DFT results

DD-r2SCANH with spin-orbit coupling predicts that CsCuMoS4 (I-4, No. 82) has a DD-r²SCANH Eg(min. direct) − Eg(fundamental) of 0.33 eV. DFT (r2SCAN) predicts that ZrBeZn (P63/mmc, No. 194) has an E_f of -0.26 eV/atom. r2SCAN+U predicts that Li9Cr2F15 (Cm, No. 8) has an E_f of -3.13 eV/atom. DFT (r2SCAN) gives Zn3AlPS3 (R3m, No. 160) a calculated density of 3.67 g/cm^3, a signed distance to the hull of all other phases (positive above) of 16 meV atom⁻¹ and a cohesive energy of 3.44 eV/atom. DFT (r2SCAN) gives FeGaAs2 (I-42d, No. 122) a mean atomic volume of 22.1 Å3/atom. a learned potential, on a structure that the potential relaxed and DFT didn't predicts that Mg2Ti4C3O3 (P-3m1) has a mean atomic volume of the structure optimised with a machine-learned potential and not with DFT of 9.77 Å3/atom, a formation energy from a machine-learning potential on its own relaxed structure without DFT relaxation of -1.960 eV/atom and a MLP-predicted formation energy with respect to competing phases for a structure relaxed by the MLP only, without DFT of 40 meV atom⁻¹. a learned potential, harmonic, on a structure that the potential relaxed and DFT didn't gives FeSbS (P21/c, No. 14) (element: Sb) a frequency of the softest zone-centre optic mode with a machine-learning interatomic potential (negative when imaginary) of 107 1/cm, a maximum phonon frequency at Γ from a machine-learned interatomic potential (no NAC) of 419 1/cm, a lowest phonon frequency at cell-doubling wavevectors from a machine-learning potential (negative if imaginary) of 82 1/cm, a MLIP minimum phonon frequency ω_min (negative if imaginary, otherwise 0) of 0 1/cm, a highest phonon frequency from a machine-learned interatomic potential of 435 1/cm and an average phonon frequency from a machine-learning interatomic potential of 250 1/cm. DFT (r2SCAN) predicts that Co2NiBeB2 (Cmcm) has a mean atomic volume of 7.9 Å3/atom.